- Y3CuSiS7 (P63): HSEsol net magnetic moment μ 0.0 Bohr magnetons per atom